First-principles data

Task: estimate the PBE result for Fe2CoAl(110) [P4/mmm] (7.7 Å thick).
Answer: vacuum work function 4.40 eV

Task: estimate the PBE result for B2 RuTi(110) (13.1 Å thick).
Answer: vacuum work function 4.41 eV

Task: estimate the r2SCAN result for TiMo(010) [Cmmm] (21.0 Å thick).
Answer: vacuum work function 4.70 eV

Experiment gives ZrN (Fm-3m) a work function of 3.9 eV.
Q: What does PBE give for ZrN(10-10) [P6_3/mmc] (11.0 Å thick)?
A: The vacuum work function is 2.63 eV.

Task: estimate the PBE result for Ta2B(001) [Pbcn] (8.4 Å thick).
Answer: vacuum work function 3.45 eV

Task: estimate the PBE result for the (100) surface of Ti3TaNi2Al6 [P2/m] (6.7 Å film).
Answer: vacuum work function 4.64 eV

Task: estimate the PBE result for the (100) surface of Ga2Te5 [I4/m] (3.9 Å film).
Answer: vacuum work function 5.37 eV

Task: estimate the r2SCAN result for MgHg2(001) [C2/m] (6.8 Å thick).
Answer: vacuum work function 3.98 eV

Q: What does PBEsol give for a (110) film of InTe (about 11 Å thick)?
A: The vacuum work function is 4.34 eV.

Task: estimate the PBEsol result for L10 MgIn(110) (13.7 Å thick).
Answer: vacuum work function 3.98 eV

In the lab, Al (Fm-3m) shows a work function of 4.08 eV (approximate, electrode metal).
Task: estimate the PBEsol result for the (10-11) surface of Al [R-3m] (5.8 Å film).
Answer: vacuum work function 4.35 eV

Task: estimate the PBE+D3(BJ) result for a 2D sheet of VSnS4 [C2/m] (1-layer-thick film).
Answer: vacuum work function 5.96 eV

Task: estimate the HSE06 result for the (010) surface of TaNbAs4 [Cm] (10.1 Å film).
Answer: vacuum work function 4.59 eV

Q: What does PBEsol give for Ba2N(11-20) [R-3m] (11.8 Å thick)?
A: The vacuum work function is 2.17 eV.

Q: What does PBE give for the (11-20) surface of Lu2PBi [R-3m] (8.0 Å film)?
A: The vacuum work function is 3.91 eV.

Q: What does PBE give for L12 Ni3Fe(111) [Pm-3m] (8.1 Å thick)?
A: The vacuum work function is 5.05 eV.